Calculated properties

PBEsol+DMFT run on hexagonal Mn3Ge, Co(Ge), 1-in-6 replacement finished: largest lasting moment of a d shell in the paramagnet = 2.547 μB, largest instantaneous moment of a d shell = 3.023 μB
DFT (LDA) run on AgInSn(110) [F-43m, cubic], 11.7 Å thick film finished: work function = 4.5 eV